AB-type thermal Ru ALD on Ru(10-11) (A = Ru(EtPh)(chd), B = CH3OH), doses: 10 Pa for 2 s then 100 Pa for 10 s, with 5 s purges, PhEt: ethylbenzene, chd: 1,3-cyclohexadiene
functional: a mean-field microkinetic model on optB88-vdW//rev-vdW-DF2 (worse than guessing on published processes)
remark: this model missed its lab check; the model has no sink for the precursor's carbon, so any that stays limits growth; no growth of Ru, with solid C favoured; that may be false, as this functional puts deposition too far uphill
net Ru growth per cycle (100 °C): 0.00 atoms/nm²
net Ru growth per cycle (200 °C): 0.00 atoms/nm²
net Ru growth per cycle (300 °C): 0.00 atoms/nm²